DFT results

An O atom (bonded to 1 Ga and 2 Zn; 3.26 Å from the defect) at an O vacancy (charge +2; the missing O was bonded to 1 Ga and 2 Zn; nearest metals Zn at 1.9 Å, Ga at 2.1 Å, Zn at 2.6 Å, Zn at 2.8 Å and Zn at 3.3 Å) in glassy InGaZnO4 was studied in r2SCAN (remark: not checked against measurements; a learned potential made the glass; without the cell's charged background, about 0.2 eV higher per unit of positive charge; with the core hole its sign may differ), where its ΔEB(O 1s, initial state) with respect to the pristine-film O average equals -0.12 eV and its change in the atom's initial-state O 1s binding energy on introducing the defect equals 0.29 eV.